Simulation summary

At the r²SCAN+rVV10 level, Ti2OSSe (space group P-6m2) shows a DOS within ~0.4 eV of EF of 0.636 states/eV per atom.